DFT results

LAK + Boltzmann transport with a constant relaxation time run on Ir₂Si (Pnma), crystal structure from r2SCAN, cell edges b, a, c in order of increasing length (remark: the same calculation in r2SCAN missed its lab check on Hall coefficients for a constant mean free path; a component's sign depends on the scattering that is assumed) finished: normal Hall coefficient at 295 K (low field along a, negative for n-type conduction) = 4.64 ×10⁻¹⁰ m³/C, ordinary RH (B ∥ b, B → 0, 295 K) = 1.56 ×10⁻¹⁰ m³/C, ordinary weak-field Hall coefficient at 295 K with the field along the c axis (negative for electron-like carriers) = 0.863 ×10⁻¹⁰ m³/C, direction-averaged ordinary low-field Hall coefficient RH at 295 K (negative for electrons) = 2.35 ×10⁻¹⁰ m³/C